Simulation summary

ωB97M-V/SMD//B3LYP-D4 predicts that the first transition state in the aqueous cleavage of the In-P bond of In(OH)2(H2O)-PH2 (a cluster model of InP) by HF (4 further explicit waters, etchant at 1 mol/L, a path on which the metal first binds the new group; at this point: H transfer) has a In-P Wiberg bond order (bond to the leaving group) of 0.70, an intrinsic atomic orbital charge on the central In of 1.42 e and an intrinsic atomic orbital charge on the leaving P of -0.04 e.